When cadmium zinc selenide (Cd$_{2}$ZnSe$_{3}$) [#44] (at 300 K) is calculated with r2SCAN+rVV10, the cubic-to-harmonic force ratio in percent at classical thermal displacements is 23, the four-phonon share of heat-carrying phonon scattering in per cent is 24 and the percentage of lattice thermal conductivity from wave-like tunnelling is 2. When yttrium aluminum selenide (YAlSe$_{3}$) [#6] (at 600 K) is calculated with r2SCAN+rVV10, the cubic-to-harmonic force ratio in percent at classical thermal displacements is 25, the four-phonon share of heat-carrying phonon scattering in per cent is 29 and the percentage of lattice thermal conductivity from wave-like tunnelling is 20. When fergusonite ErNbO₄ (absolute temperature 600 K) is calculated with r2SCAN, the cubic-to-harmonic force ratio in percent at classical thermal displacements is 20, the four-phonon share of heat-carrying phonon scattering in per cent is 13 and the percentage of lattice thermal conductivity from wave-like tunnelling is 22. When Ca$_{3}$SiO$_{5}$ [#186] (at 600 K) is calculated with r2SCAN, the cubic-to-harmonic force ratio in percent at classical thermal displacements is 21, the four-phonon share of heat-carrying phonon scattering in per cent is 21 and the percentage of lattice thermal conductivity from wave-like tunnelling is 31. We ran r2SCAN+rVV10 on MgAl2S4 [R-3m] (at 600 K) and found that its cubic-to-harmonic force ratio in percent at classical thermal displacements is 24, its four-phonon share of heat-carrying phonon scattering in per cent is 12 and its percentage of lattice thermal conductivity from wave-like tunnelling is 3. We ran r2SCAN on Ba$_{2}$Si$_{3}$O$_{8}$ [#4] (at 300 K) and found that its cubic-to-harmonic force ratio in percent at classical thermal displacements is 14, its four-phonon share of heat-carrying phonon scattering in per cent is 14 and its percentage of lattice thermal conductivity from wave-like tunnelling is 28. We ran r2SCAN+U on NiInTeO$_{6}$ [#102] (at 600 K) and found that its cubic-to-harmonic force ratio in percent at classical thermal displacements is 21, its four-phonon share of heat-carrying phonon scattering in per cent is 8 and its percentage of lattice thermal conductivity from wave-like tunnelling is 13. We ran r2SCAN on ScTaO4 [Pnc2] (at 600 K) and found that its cubic-to-harmonic force ratio in percent at classical thermal displacements is 19, its four-phonon share of heat-carrying phonon scattering in per cent is 6 and its percentage of lattice thermal conductivity from wave-like tunnelling is 15. We ran r2SCAN+rVV10 on orthorhombic PdSe$_{2}$ (at 300 K) and found that its cubic-to-harmonic force ratio in percent at classical thermal displacements is 17, its four-phonon share of heat-carrying phonon scattering in per cent is 14 and its percentage of lattice thermal conductivity from wave-like tunnelling is 1. When LaMnSbO [P4/nmm] (at 600 K) is calculated with r2SCAN, the cubic-to-harmonic force ratio in percent at classical thermal displacements is 25, the four-phonon share of heat-carrying phonon scattering in per cent is 13 and the percentage of lattice thermal conductivity from wave-like tunnelling is 4. When yttrium manganese tin oxide (Y$_{2}$MnSnO$_{6}$) [#146] (at 600 K) is calculated with r2SCAN+U, the cubic-to-harmonic force ratio in percent at classical thermal displacements is 22, the four-phonon share of heat-carrying phonon scattering in per cent is 9 and the percentage of lattice thermal conductivity from wave-like tunnelling is 14. We ran r2SCAN on copper magnesium oxide (Cu$_{2}$Mg$_{7}$O$_{9}$) [#2] (at 300 K) and found that its cubic-to-harmonic force ratio in percent at classical thermal displacements is 14 and its four-phonon share of heat-carrying phonon scattering in per cent is 7. We ran r2SCAN on Zn2SeS [P3m1] (at 300 K) and found that its cubic-to-harmonic force ratio in percent at classical thermal displacements is 21, its four-phonon share of heat-carrying phonon scattering in per cent is 14 and its percentage of lattice thermal conductivity from wave-like tunnelling is 0.00. When Ag$_{2}$Mn(BO$_{3}$)$_{2}$ [#148] (at 300 K) is calculated with r2SCAN+U, the cubic-to-harmonic force ratio in percent at classical thermal displacements is 14, the four-phonon share of heat-carrying phonon scattering in per cent is 15 and the percentage of lattice thermal conductivity from wave-like tunnelling is 10. We ran r2SCAN+U on manganese indium gallium oxide (MnInGaO$_{4}$) [#74] (at 300 K) and found that its cubic-to-harmonic force ratio in percent at classical thermal displacements is 18, its four-phonon share of heat-carrying phonon scattering in per cent is 5 and its percentage of lattice thermal conductivity from wave-like tunnelling is 2. When cobalt gallium chromium oxide (CoGaCrO$_{4}$) [#91] (at 600 K) is calculated with r2SCAN+U, the cubic-to-harmonic force ratio in percent at classical thermal displacements is 21, the four-phonon share of heat-carrying phonon scattering in per cent is 6 and the percentage of lattice thermal conductivity from wave-like tunnelling is 6.